r2SCAN meta-GGA predicts that Co1 Cs2 S3 [#12] (element: Cs) has a calculated electronic band gap with the voids filled by Cs atoms of 0.76 eV.